Computed values

AsRbTeZn2 in Pnma, no. 62 / HSE / formation energy -0.59 eV/atom
HfO6Pb2Ti in I4mm, no. 107 / HSE / formation energy -2.45 eV/atom
SbTcW in F-43m, no. 216 / optB86b-vdW / formation energy 0.25 eV/atom
ClZr in P-3m1, no. 164 / optB86b-vdW / formation energy -1.42 eV/atom; vs observed: ClZr (R-3m): formation enthalpy -1.37 eV/atom (single crystal, 298.15 K)